Simulation summary

When AlFe5Hf4 (P4/mmm) is calculated with DFT-r2SCAN, the Vzz at the Al nucleus is -0.28 ×10²¹ V/m², the η of the EFG at Al is 0.00, the magnitude of CQ(Al) is 0.977 MHz and the highest-frequency Al NQR line is 0.293 MHz.
When CrNi3Se2S2 (Cmm2) is calculated with DFT-r2SCAN, the Vzz at the Cr nucleus is 0.25 ×10²¹ V/m², the η of the EFG at Cr is 0.01, the magnitude of CQ(Cr) is 0.908 MHz, the highest-frequency Cr NQR line is 0.454 MHz, the Vzz at the Se nucleus is -5.46 ×10²¹ V/m² and the η of the EFG at Se is 0.09.
When FeMgP2O7 (P-1) is calculated with r²SCAN+U, the Vzz at the Mg nucleus is -1.56 ×10²¹ V/m², the η of the EFG at Mg is 0.97, the magnitude of CQ(Mg) is 7.52 MHz, the highest-frequency Mg NQR line is 2.00 MHz, the Vzz at the Fe nucleus is 11.7 ×10²¹ V/m² and the η of the EFG at Fe is 0.65.
When Al2Fe9La (P4/mbm) is calculated with DFT-r2SCAN, the Vzz at the La nucleus is 3.68 ×10²¹ V/m², the η of the EFG at La is 0.00, the magnitude of CQ(La) is 18.3 MHz, the highest-frequency La NQR line is 3.93 MHz, the Vzz at the Al nucleus is 0.40 ×10²¹ V/m² and the η of the EFG at Al is 0.33.
When Ag2HfSn (P4/mmm) is calculated with DFT-r2SCAN, the Vzz at the Sn nucleus is 27.7 ×10²¹ V/m² and the η of the EFG at Sn is 0.00.
We ran DFT-r2SCAN on Pd4NiW (C2/c) and found that its Vzz at the W nucleus is 8.18 ×10²¹ V/m², its η of the EFG at W is 0.34, its Vzz at the Ni nucleus is 4.05 ×10²¹ V/m², its η of the EFG at Ni is 0.18, its magnitude of CQ(Ni) is 15.9 MHz and its highest-frequency Ni NQR line is 7.97 MHz.
When C22H22Cl2CuN2O8S2 (P-1) is calculated with r²SCAN+rVV10, the Vzz at the N nucleus is -4.82 ×10²¹ V/m², the η of the EFG at N is 0.17, the magnitude of CQ(N) is 2.38 MHz, the highest-frequency N NQR line is 1.89 MHz, the Vzz at the Cu nucleus is -10.7 ×10²¹ V/m² and the η of the EFG at Cu is 0.12.
When K2BeTe2 (Ibam) is calculated with r²SCAN+rVV10, the Vzz at the K nucleus is -0.91 ×10²¹ V/m², the η of the EFG at K is 0.89, the magnitude of CQ(K) is 1.32 MHz, the highest-frequency K NQR line is 0.742 MHz, the Vzz at the Be nucleus is 0.025 ×10²¹ V/m² and the η of the EFG at Be is 0.50.
When silver hexafluoroarsenate (AgAsF6) (P-31c) is calculated with DFT-r2SCAN, the Vzz at the Ag nucleus is -0.59 ×10²¹ V/m², the η of the EFG at Ag is 0.00, the Vzz at the As nucleus is -0.184 ×10²¹ V/m², the η of the EFG at As is 0.00, the magnitude of CQ(As) is 1.39 MHz and the highest-frequency As NQR line is 0.693 MHz.
When Cr2FeBiO8 (C2/m) is calculated with r²SCAN+U, the Vzz at the Cr nucleus is -5.41 ×10²¹ V/m², the η of the EFG at Cr is 0.20, the magnitude of CQ(Cr) is 19.6 MHz and the highest-frequency Cr NQR line is 9.87 MHz.
When MnFeGe (P-3m1) is calculated with DFT-r2SCAN, the Vzz at the Fe nucleus is 6.32 ×10²¹ V/m², the η of the EFG at Fe is 0.00, the Vzz at the Ge nucleus is 6.36 ×10²¹ V/m², the η of the EFG at Ge is 0.00, the magnitude of CQ(Ge) is 30.1 MHz and the highest-frequency Ge NQR line is 5.02 MHz.
We ran DFT-r2SCAN on Sr2Ca6IrAg (Fm-3m) and found that its Vzz at the Sr nucleus is 0.00 ×10²¹ V/m², its Vzz at the Ca nucleus is -3.78 ×10²¹ V/m², its η of the EFG at Ca is 0.00, its magnitude of CQ(Ca) is 3.73 MHz, its highest-frequency Ca NQR line is 0.799 MHz and its Vzz at the Ir nucleus is 0.00 ×10²¹ V/m².
When Cu5Ni4La2 (Fmmm) is calculated with DFT-r2SCAN, the Vzz at the La nucleus is -9.17 ×10²¹ V/m², the η of the EFG at La is 0.48, the magnitude of CQ(La) is 45.7 MHz, the highest-frequency La NQR line is 9.55 MHz, the Vzz at the Ni nucleus is -2.45 ×10²¹ V/m² and the η of the EFG at Ni is 0.84.
We ran DFT-r2SCAN on gadolinium oxyselenide (Gd2O2Se) (P-3m1) and found that its Vzz at the Gd nucleus is -0.75 ×10²¹ V/m², its η of the EFG at Gd is 0.01, its magnitude of CQ(Gd) is 23.1 MHz, its highest-frequency Gd NQR line is 11.5 MHz, its Vzz at the O nucleus is -1.69 ×10²¹ V/m² and its η of the EFG at O is 0.01.
We ran DFT-r2SCAN on VFrN2 (Fd-3m) and found that its Vzz at the Fr nucleus is 0.00 ×10²¹ V/m², its Vzz at the V nucleus is 0.00 ×10²¹ V/m², its Vzz at the N nucleus is -1.69 ×10²¹ V/m², its η of the EFG at N is 0.00, its magnitude of CQ(N) is 0.837 MHz and its highest-frequency N NQR line is 0.628 MHz.
When Cr2AgYO8 (I-4) is calculated with DFT-r2SCAN, the Vzz at the Ag nucleus is -1.66 ×10²¹ V/m², the η of the EFG at Ag is 0.00, the Vzz at the Y nucleus is -4.27 ×10²¹ V/m² and the η of the EFG at Y is 0.00.
When GaRh2Ce2 (C2/c) is calculated with DFT-r2SCAN, the Vzz at the Rh nucleus is 19.0 ×10²¹ V/m², the η of the EFG at Rh is 0.35, the Vzz at the Ga nucleus is -4.84 ×10²¹ V/m², the η of the EFG at Ga is 0.01, the magnitude of CQ(Ga) is 20.0 MHz and the highest-frequency Ga NQR line is 10.0 MHz.
When Ti3Mn2Ru (P4/mmm) is calculated with DFT-r2SCAN, the Vzz at the Mn nucleus is -0.07 ×10²¹ V/m², the η of the EFG at Mn is 0.00, the magnitude of CQ(Mn) is 0.544 MHz, the highest-frequency Mn NQR line is 0.163 MHz, the Vzz at the Ru nucleus is 0.49 ×10²¹ V/m² and the η of the EFG at Ru is 0.00.
When Yb4Bi3 (I-43d) is calculated with r²SCAN+rVV10, the Vzz at the Bi nucleus is 13.1 ×10²¹ V/m², the η of the EFG at Bi is 0.00, the magnitude of CQ(Bi) is 134 MHz and the highest-frequency Bi NQR line is 22.3 MHz.
When WBiO4F (C2/m) is calculated with DFT-r2SCAN, the Vzz at the Bi nucleus is -14.9 ×10²¹ V/m², the η of the EFG at Bi is 0.18, the magnitude of CQ(Bi) is 152 MHz, the highest-frequency Bi NQR line is 25.2 MHz, the Vzz at the W nucleus is -7.56 ×10²¹ V/m² and the η of the EFG at W is 0.99.
When ZrCrCuS4 (P2/m) is calculated with DFT-r2SCAN, the Vzz at the Cr nucleus is 1.29 ×10²¹ V/m², the η of the EFG at Cr is 0.25, the magnitude of CQ(Cr) is 4.66 MHz, the highest-frequency Cr NQR line is 2.36 MHz, the Vzz at the Zr nucleus is 2.37 ×10²¹ V/m² and the η of the EFG at Zr is 0.23.
We ran DFT-r2SCAN on UPa3Cs2O12 (R-3m) and found that its Vzz at the Cs nucleus is 0.27 ×10²¹ V/m², its η of the EFG at Cs is 0.00, its magnitude of CQ(Cs) is 0.023 MHz and its highest-frequency Cs NQR line is 0.005 MHz.
We ran DFT-r2SCAN on ScAg2SrF8 (P-1) and found that its Vzz at the Sc nucleus is 5.67 ×10²¹ V/m², its η of the EFG at Sc is 0.24, its magnitude of CQ(Sc) is 30.1 MHz and its highest-frequency Sc NQR line is 6.42 MHz.
We ran r²SCAN+rVV10 on Ti2AsSe2 (R-3m) and found that its Vzz at the Ti nucleus is -1.02 ×10²¹ V/m², its η of the EFG at Ti is 0.00, its magnitude of CQ(Ti) is 6.11 MHz, its highest-frequency Ti NQR line is 1.31 MHz, its Vzz at the As nucleus is -3.06 ×10²¹ V/m² and its η of the EFG at As is 0.00.